First-principles data

At the HSE06 on r2SCAN geometries level, an O atom (bonded to 4 In; 2.57 Å from the defect) at an O vacancy (charge +2; the missing O was bonded to 4 In; nearest metals In at 2.3 Å, In at 2.4 Å, In at 2.5 Å, In at 2.6 Å and In at 3.6 Å) in amorphous 3:1:1 indium-gallium-zinc oxide (remark: such values missed their lab check; a learned potential made the glass) shows a ¹⁷O quadrupolar coupling constant C_Q of -2.32 MHz.

According to LAK on r2SCAN geometries, an O atom (bonded to 1 In and 2 Ga at 1.84 to 2.17 Å) in amorphous InGaZnO4 (defect-free, quenched sample 8) (remark: such values missed their lab check; a learned potential made the glass) has a ¹⁷O quadrupolar coupling constant C_Q of 4.59 MHz.

According to LAK on r2SCAN geometries, an O atom (bonded to 2 In and 1 Zn; 3.97 Å from the defect) at an O vacancy holding two H (charge +2; as one H on metal and a hydroxyl; the missing O was bonded to 2 In and 1 Ga; nearest metals Ga at 1.9 Å, In at 2.1 Å, In at 2.2 Å, Ga at 3.2 Å and Ga at 3.2 Å) in amorphous In-Ga-Zn oxide (In:Ga:Zn = 1:3:2) (remark: such values missed their lab check; a learned potential made the glass) has a ¹⁷O quadrupolar coupling constant C_Q of 5.60 MHz.

According to HSE06 on r2SCAN geometries, an O atom (bonded to 2 In and 3 Zn at 2.09 to 2.37 Å) in amorphous In-Zn mixed oxide with a molar In-to-Zn ratio of 2:1 (defect-free quenched configuration #1) (remark: such values missed their lab check; a learned potential made the glass) has a ¹⁷O quadrupolar coupling constant C_Q of -1.34 MHz.

According to DFT-r2SCAN, an O atom (bonded to 2 In and 1 Ga at 1.83 to 2.18 Å) in amorphous 4:2:3 indium-gallium-zinc oxide (defect-free quenched configuration #2) (remark: such values missed their lab check; a learned potential made the glass; the sign means little, as η is near 1) has a ¹⁷O quadrupolar coupling constant C_Q of -5.26 MHz and an electric-field-gradient (EFG) asymmetry η of 0.98.

At the r2SCAN with semicore states level, an O atom (bonded to 2 In and 2 Ga at 1.92 to 2.26 Å) in amorphous In-Ga mixed oxide with a molar In-to-Ga ratio of 2:1 (defect-free quenched configuration #2) (remark: such values missed their lab check; a learned potential made the glass) shows a ¹⁷O quadrupolar coupling constant C_Q of 1.77 MHz.

According to HSE06 on r2SCAN geometries, an O atom (bonded to 1 In and 2 Ga; to 1 In and 3 Ga without the defect; 2.19 Å from the defect) at an O vacancy (charge +2; the missing O was bonded to 1 In and 2 Ga; nearest metals Ga at 2.0 Å, In at 2.4 Å, Ga at 2.5 Å, Ga at 3.4 Å and Ga at 3.7 Å) in amorphous In-Ga oxide (In:Ga = 1:5) (remark: such values missed their lab check; a learned potential made the glass; the structure isn't a minimum in HSE06; includes a lasting rearrangement of the glass) has a ¹⁷O quadrupolar coupling constant C_Q of 4.68 MHz.

According to LAK on r2SCAN geometries, an O atom (bonded to 2 In and 1 Ga; 2.39 Å from the defect) at interstitial H (charge +1; as a hydroxyl; nearest metals In at 2.6 Å, In at 2.7 Å, In at 2.7 Å, Zn at 2.8 Å and Ga at 3.2 Å) in amorphous 2:1:1 indium-gallium-zinc oxide (remark: such values missed their lab check; a learned potential made the glass) has a ¹⁷O quadrupolar coupling constant C_Q of 3.87 MHz.

According to DFT-r2SCAN, an O atom (bonded to 3 In; to 4 In without the defect; 2.96 Å from the defect) at interstitial H (charge -1; as H on metal; nearest metals In at 1.8 Å, In at 2.0 Å, Ga at 2.4 Å, In at 2.9 Å and In at 3.5 Å) in amorphous In-Ga mixed oxide with a molar In-to-Ga ratio of 3:1 (remark: such values missed their lab check; a learned potential made the glass; usually not the lowest form at this charge; includes a lasting rearrangement of the glass; the sign means little, as η is near 1) has a ¹⁷O quadrupolar coupling constant C_Q of -2.42 MHz and an electric-field-gradient (EFG) asymmetry η of 0.98.

At the DFT-r2SCAN level, an O atom (bonded to 3 In and 1 Zn; 3.60 Å from the defect) at interstitial H (charge +1; as a hydroxyl; nearest metals Zn at 2.6 Å, In at 2.7 Å, Zn at 2.8 Å, In at 2.9 Å and In at 3.2 Å) in amorphous In-Zn mixed oxide with a molar In-to-Zn ratio of 5:1 (remark: such values missed their lab check; a learned potential made the glass) shows a ¹⁷O quadrupolar coupling constant C_Q of 3.35 MHz and an electric-field-gradient (EFG) asymmetry η of 0.57.

According to LAK on r2SCAN geometries, an O atom (bonded to 2 In and 1 Zn; 2.61 Å from the defect) at an O vacancy holding two H (charge 0; as two H on metals; the missing O was bonded to 3 In; nearest metals In at 2.0 Å, In at 2.4 Å, In at 2.5 Å, In at 2.6 Å and In at 3.1 Å) in amorphous 5:1:6 indium-gallium-zinc oxide (remark: such values missed their lab check; a learned potential made the glass; includes a lasting rearrangement of the glass) has a ¹⁷O quadrupolar coupling constant C_Q of 4.66 MHz.

According to LAK on r2SCAN geometries, an O atom (bonded to 2 In and 2 Zn; 3.19 Å from the defect) at an O vacancy holding one H (charge +1; as H on metal; the missing O was bonded to 2 In and 2 Zn; nearest metals In at 2.1 Å, In at 2.3 Å, Zn at 2.5 Å, Zn at 3.1 Å and In at 3.7 Å) in amorphous 2:1:2 indium-gallium-zinc oxide (remark: such values missed their lab check; a learned potential made the glass) has a ¹⁷O quadrupolar coupling constant C_Q of 2.09 MHz.